formula & case & functional & remark & energy of the activated complex relative to the free gas and the bare glass [eV] & E_a (from the molecule's lowest state next to the bond) [eV] \\
\hline
ordinary-density a-SiO2 constructed with a bond-switching algorithm & reaction Si-O + HF → Si-F + H-O of one molecule with one Si-O bond, avg. over 3 typical bond sites & PBE0-D3(BJ) on r2SCAN+rVV10 geometries & barely checked against measurements; the glass is a bond-switching model; probably about 0.2 eV too low, to judge by coupled cluster on molecules & 1.29 & 1.57 \\